DFT results

Compound, Symmetry, Method, Result
C4H6ClCuN10, P2/c, r2SCAN + spin-orbit coupling, hole-band spin splitting 0.00 meV; spin-splitting coefficient α_VB 0.00 eV Å; conduction-band spin splitting 0.00 meV; spin-splitting coefficient α_CB 0.00 eV Å
Na2YAcSe4, P2/m, r2SCAN + spin-orbit coupling, hole-band spin splitting 0.00 meV; spin-splitting coefficient α_VB 0.00 eV Å; conduction-band spin splitting 0.00 meV; spin-splitting coefficient α_CB 0.00 eV Å
Tl2YBiSe4, P2/m, r2SCAN + spin-orbit coupling, hole-band spin splitting 0.00 meV; spin-splitting coefficient α_VB 0.00 eV Å; conduction-band spin splitting 0.00 meV; spin-splitting coefficient α_CB 0.00 eV Å
C21H13NOS2, P-1, r2SCAN + spin-orbit coupling, hole-band spin splitting 0.00 meV; spin-splitting coefficient α_VB 0.00 eV Å; conduction-band spin splitting 0.00 meV; spin-splitting coefficient α_CB 0.00 eV Å
C26H34O8, P1, r2SCAN + spin-orbit coupling, hole-band spin splitting 0.00 meV; conduction-band spin splitting 0.00 meV
C15H8O4, P-1, r2SCAN + spin-orbit coupling, hole-band spin splitting 0.00 meV; spin-splitting coefficient α_VB 0.00 eV Å; conduction-band spin splitting 0.00 meV; spin-splitting coefficient α_CB 0.00 eV Å
Ba4BiSbO, Cmcm, r2SCAN + spin-orbit coupling, hole-band spin splitting 0.00 meV; spin-splitting coefficient α_VB 0.00 eV Å; conduction-band spin splitting 0.00 meV; spin-splitting coefficient α_CB 0.00 eV Å
KNaBi2Cl8, P2/m, r2SCAN + spin-orbit coupling, hole-band spin splitting 0.00 meV; spin-splitting coefficient α_VB 0.00 eV Å; conduction-band spin splitting 0.00 meV; spin-splitting coefficient α_CB 0.00 eV Å
MgSO3, R-3, r2SCAN + spin-orbit coupling, hole-band spin splitting 0.00 meV; spin-splitting coefficient α_VB 0.00 eV Å; conduction-band spin splitting 0.00 meV; spin-splitting coefficient α_CB 0.00 eV Å
Rb3Mg2Br7, Cmmm, r2SCAN + spin-orbit coupling, hole-band spin splitting 0.00 meV; spin-splitting coefficient α_VB 0.00 eV Å; conduction-band spin splitting 0.00 meV; spin-splitting coefficient α_CB 0.00 eV Å
AgAuP3, C2/m, r2SCAN + spin-orbit coupling, hole-band spin splitting 0.00 meV; spin-splitting coefficient α_VB 0.00 eV Å; conduction-band spin splitting 0.00 meV; spin-splitting coefficient α_CB 0.00 eV Å
C10H9AuBrNS, P-1, r2SCAN + spin-orbit coupling, hole-band spin splitting 0.00 meV; spin-splitting coefficient α_VB 0.00 eV Å; conduction-band spin splitting 0.00 meV; spin-splitting coefficient α_CB 0.00 eV Å
Rb2SrI2Cl2, I4/mmm, r2SCAN + spin-orbit coupling, hole-band spin splitting 0.00 meV; spin-splitting coefficient α_VB 0.00 eV Å; conduction-band spin splitting 0.00 meV; spin-splitting coefficient α_CB 0.00 eV Å
Ba5(BO3)3Br, C2221, r2SCAN + spin-orbit coupling, hole-band spin splitting 0.00 meV; conduction-band spin splitting 0.00 meV
Li2Pb3Br8, C2/m, r2SCAN + spin-orbit coupling, hole-band spin splitting 0.00 meV; spin-splitting coefficient α_VB 0.00 eV Å; conduction-band spin splitting 0.00 meV; spin-splitting coefficient α_CB 0.00 eV Å
K2LiRhCl6, P-3m1, r2SCAN + spin-orbit coupling, hole-band spin splitting 0.00 meV; spin-splitting coefficient α_VB 0.00 eV Å; conduction-band spin splitting 0.00 meV; spin-splitting coefficient α_CB 0.00 eV Å